DFT results

rhombohedral NiCoHfSi$_3$ (R3m), (0001) in-plane biaxial strain of +1%
functional: r²SCAN
calculated energy gap: 0.00 eV

pyrochlore Zr$_2$Lu$_2$O$_7$
functional: HSE06
calculated energy gap: 4.00 eV

rhombohedral In$_7$P$_2$Sb$_5$ (R3m)
functional: PBEsol+D3(BJ)
calculated energy gap: 0.00 eV

rhombohedral ordered Sc$_{0.5}$Al$_{0.5}$N (R$\bar{3}$m), (0001)-plane biaxial strain: +3%, cell clamped out of plane
functional: rVV10
calculated energy gap: 0.56 eV